Calculated properties

At the r2SCAN+rVV10 level, the reaction O(surface) + F2(g) → 2 F(surface) + 1/2 O2(g) on rearranged surface-fluorinated m-ZrO₂(1̄11) slab bearing F, with a further 2 F substituted for each of 4.5 O atoms per nm² (1.33 nm² cell) (remark: not checked against measurements; a rebuilt layer, which a real surface needn't reach) shows a coverage-averaged reaction energy, 0 → this coverage of -4.47 eV. According to RPBE//r2SCAN+rVV10, the reaction O(surface) + 2 HCl(g) → 2 Cl(surface) + H2O(g) on SnO₂(110) (rutile, initially clean) following 1:2 O-to-Cl exchange of 1.6 O/nm² (1.29 nm² cell) (remark: not checked against measurements; sensitive to the slab's thickness) has a coverage-averaged reaction energy, 0 → this coverage of -1.33 eV and a mean energy of reaction for raising the coverage from 0.8 per nm² to this value of -1.30 eV. According to RPBE//r2SCAN+rVV10, the reaction HF(g) → HF(surface, split or whole) on hydroxylated (010) face of beta-Ga₂O₃, bearing 5.8 terminal and 5.8 bridging OH per square nanometer, onto which 4.4 HF per square nanometer have been adsorbed (1.37 nm² cell) (remark: not checked against measurements) has a coverage-averaged reaction energy, 0 → this coverage of -0.74 eV and a mean energy of reaction for raising the coverage from 2.9 per nm² to this value of -0.83 eV. According to rev-vdW-DF2//r2SCAN+rVV10, the reaction HI(g) → I(surface) + 1/2 H2(g) on Ag(111) surface carrying 4.6 adsorbed iodine atoms per nm², with no termination before adsorption (0.86 nm² cell) (remark: r2SCAN+rVV10 missed its lab check) has a coverage-averaged reaction energy, 0 → this coverage of -1.55 eV. At the rev-vdW-DF2//r2SCAN+rVV10 level, the reaction HF(g) → HF(surface, split or whole) on pristine AlN(101̄0) after adsorption of 3.2 HF/nm² (0.93 nm² cell) (remark: not checked against measurements) shows a coverage-averaged reaction energy, 0 → this coverage of -3.50 eV and a mean energy of reaction for raising the coverage from 2.2 per nm² to this value of -3.20 eV. According to r2SCAN+rVV10, the reaction S(surface) + HCl(g) + 1/2 H2(g) → Cl(surface) + H2S(g) on monolayer MoS2, after replacing 11.5 S per nm² by Cl (1.40 nm² cell) (remark: not checked against measurements) has a coverage-averaged reaction energy, 0 → this coverage of 1.04 eV and a mean energy of reaction for raising the coverage from 8.6 per nm² to this value of 0.61 eV. According to rev-vdW-DF2//r2SCAN+rVV10, the reaction HF(g) → F(surface) + 1/2 H2(g) on Al(111) surface carrying 7.3 adsorbed fluorine atoms per nm², with no termination before adsorption (0.83 nm² cell) (remark: r2SCAN+rVV10 missed its lab check; a rebuilt layer, which a real surface needn't reach) has a coverage-averaged reaction energy, 0 → this coverage of -1.69 eV. At the RPA@PBEsol//r2SCAN+rVV10 level, the reaction 1/2 F2(g) → F(surface) on initially bare Si0.5Ge0.5(100), with buckled dimers (p(2×2)), after adsorbing 4.9 F per nm² (1.23 nm² cell) (remark: r2SCAN+rVV10 missed its lab check on metals; a rebuilt layer, which a real surface needn't reach; one random arrangement of the alloy) shows a coverage-averaged reaction energy, 0 → this coverage of -4.27 eV. According to r2SCAN+rVV10, the reaction HF(g) → F(surface) + 1/2 H2(g) on F adsorbed on clean Ge(100)-p(2×2) with tilted dimers, 6.3 atoms/nm² (1.28 nm² cell) (remark: this method missed its lab check on metals) has a coverage-averaged reaction energy, 0 → this coverage of -0.94 eV. According to rev-vdW-DF2//r2SCAN+rVV10, the reaction HF(g) → HF(surface, split or whole) on initially bare GaAs(110), after adsorbing 6.7 HF per nm² (1.35 nm² cell) (remark: r2SCAN+rVV10 missed its lab check on metals) has a coverage-averaged reaction energy, 0 → this coverage of -0.73 eV and a mean energy of reaction for raising the coverage from 4.4 per nm² to this value of -0.44 eV. According to RPBE//r2SCAN+rVV10, the reaction HBr(g) → Br(surface) + 1/2 H2(g) on initially clean TiN(100) after adsorption of 5.6 Br atoms per nm² (0.71 nm² cell) (remark: not checked against measurements) has a coverage-averaged reaction energy, 0 → this coverage of -1.12 eV. According to HSE06//r2SCAN+rVV10, the reaction HF(g) → HF(surface, split or whole) on fluorinated α-Al2O3(0001), with 15.3 bridging F per nm², after adsorbing 4.4 HF per nm² (1.37 nm² cell) (remark: not checked against measurements; a rebuilt layer, which a real surface needn't reach) has a coverage-averaged reaction energy, 0 → this coverage of -0.49 eV and a mean energy of reaction for raising the coverage from 2.9 per nm² to this value of -0.53 eV. At the RPBE//r2SCAN+rVV10 level, the reaction H(surface) + HF(g) → F(surface) + H2(g) on 4H-SiC(0001), with one H on each top Si atom, after replacing 3.1 H per nm² by F (0.98 nm² cell) (remark: r2SCAN+rVV10 missed its lab check on metals; on the hexagonally stacked one of this polytype's two terraces) shows a coverage-averaged reaction energy, 0 → this coverage of -1.11 eV and a mean energy of reaction for raising the coverage from 1.0 per nm² to this value of -1.11 eV. At the (RPA+rSE)@PBEsol//r2SCAN+rVV10 level, the reaction HF(g) → HF(surface, split or whole) on silanol-terminated alpha-cristobalite SiO₂ (101) surface (4.9 single OH/nm²) after a HF uptake of 3.7 molecules/nm² (1.63 nm² cell) (remark: not checked against measurements) shows a coverage-averaged reaction energy, 0 → this coverage of -0.90 eV. At the rev-vdW-DF2//r2SCAN+rVV10 level, the reaction 2 N(surface) + 3/2 O2(g) → 3 O(surface) + N2(g) on initially bare β-Si3N4(10-10), after replacing 2 N by 3 O at 3.0 places per nm² (1.32 nm² cell) (remark: not checked against measurements; a rebuilt layer, which a real surface needn't reach; this coverage is unstable against its neighbours, or a lower structure was missed) shows a coverage-averaged reaction energy, 0 → this coverage of -11.59 eV. At the RPBE//r2SCAN+rVV10 level, the reaction 1/2 N2(g) → N(surface) on initially bare Ru(0001), after adsorbing 11.9 N per nm² (0.76 nm² cell) (remark: r2SCAN+rVV10 missed its lab check; a rebuilt layer, which a real surface needn't reach) shows a coverage-averaged reaction energy, 0 → this coverage of 0.19 eV and a mean energy of reaction for raising the coverage from 7.9 per nm² to this value of 0.99 eV. At the r2SCAN+rVV10 level, the reaction O(surface) + 2 HF(g) → 2 F(surface) + H2O(g) on rearranged surface-fluorinated m-HfO₂(1̄11) slab bearing F, with a further 2 F substituted for each of 2.3 O atoms per nm² (1.31 nm² cell) (remark: not checked against measurements; a rebuilt layer, which a real surface needn't reach) shows a coverage-averaged reaction energy, 0 → this coverage of -1.43 eV and a mean energy of reaction for raising the coverage from 1.5 per nm² to this value of -1.65 eV. At the r2SCAN+rVV10 level, the reaction H(surface) + 1/2 Cl2(g) → Cl(surface) + 1/2 H2(g) on Si(100)-(2×1):H (one H on each dimer atom) with 6.8 H per nm² replaced by Cl (1.18 nm² cell) (remark: this method missed its lab check on metals) shows a coverage-averaged reaction energy, 0 → this coverage of -1.77 eV. At the RPBE//r2SCAN+rVV10 level, the reaction HI(g) → I(surface) + 1/2 H2(g) on Cu(111) surface carrying 4.6 adsorbed iodine atoms per nm², with no termination before adsorption (0.66 nm² cell) (remark: r2SCAN+rVV10 missed its lab check) shows a coverage-averaged reaction energy, 0 → this coverage of -1.11 eV. At the HSE06//r2SCAN+rVV10 level, the reaction H2O(g) → O(surface) + H2(g) on initially bare diamond(100), with symmetric dimers (2×1), after adsorbing 7.9 O per nm² (1.01 nm² cell) (remark: r2SCAN+rVV10 missed its lab check on metals; a rebuilt layer, which a real surface needn't reach; r2SCAN+rVV10's magnetism here may be an artefact) shows a coverage-averaged reaction energy, 0 → this coverage of -0.12 eV. At the RPBE//r2SCAN+rVV10 level, the reaction HF(g) → HF(surface, split or whole) on initially clean wurtzite ZnO(101̄0) surface after adsorption of 6.0 HF molecules per nm² (1.34 nm² cell) (remark: not checked against measurements; a rebuilt layer, which a real surface needn't reach) shows a coverage-averaged reaction energy, 0 → this coverage of -1.11 eV and a mean energy of reaction for raising the coverage from 4.5 per nm² to this value of -0.86 eV. According to r2SCAN+rVV10, the reaction H(g) → H(surface) on W(110) surface carrying 4.7 adsorbed hydrogen atoms per nm², with no termination before adsorption (0.85 nm² cell) (remark: this method missed its lab check) has a coverage-averaged reaction energy, 0 → this coverage of -3.20 eV. According to rev-vdW-DF2//r2SCAN+rVV10, the reaction F(g) → F(surface) on initially clean GaN(101̄0) after adsorption of 12.2 F atoms per nm² (0.99 nm² cell) (remark: not checked against measurements; a rebuilt layer, which a real surface needn't reach) has a coverage-averaged reaction energy, 0 → this coverage of -4.28 eV. At the rev-vdW-DF2//r2SCAN+rVV10 level, the reaction N(surface) + 1/2 O2(g) → O(surface) + 1/2 N2(g) on initially bare cubic TaN(100), after replacing 10.4 N per nm² by O (0.77 nm² cell) (remark: not checked against measurements; a rebuilt layer, which a real surface needn't reach; the starting surface has a lower form) shows a coverage-averaged reaction energy, 0 → this coverage of -2.55 eV. According to RPBE//r2SCAN+rVV10, the reaction 1/2 H2(g) → H(surface) on Ir(100) surface carrying 6.8 adsorbed hydrogen atoms per nm², with no termination before adsorption (1.18 nm² cell) (remark: r2SCAN+rVV10 missed its lab check) has a coverage-averaged reaction energy, 0 → this coverage of -0.51 eV and a mean energy of reaction for raising the coverage from 3.4 per nm² to this value of -0.49 eV. According to rev-vdW-DF2//r2SCAN+rVV10, the reaction N(g) → N(surface) on Mo(110) surface carrying 4.8 adsorbed nitrogen atoms per nm², with no termination before adsorption (0.84 nm² cell) (remark: r2SCAN+rVV10 missed its lab check) has a coverage-averaged reaction energy, 0 → this coverage of -7.03 eV. At the r2SCAN+rVV10 level, the reaction H(g) → H(surface) on initially bare RuAl(110), after adsorbing 4.0 H per nm² (1.00 nm² cell) (remark: this method missed its lab check; r2SCAN+rVV10's magnetism here may be an artefact) shows a coverage-averaged reaction energy, 0 → this coverage of -3.15 eV. According to rev-vdW-DF2//r2SCAN+rVV10, the reaction O(surface) + Cl2(g) → 2 Cl(surface) + 1/2 O2(g) on surface obtained from the bare (111) face of bixbyite-structured In₂O₃ by exchanging 1.7 O per nm² for 2 Cl apiece (1.78 nm² cell) (remark: not checked against measurements) has a coverage-averaged reaction energy, 0 → this coverage of -2.01 eV.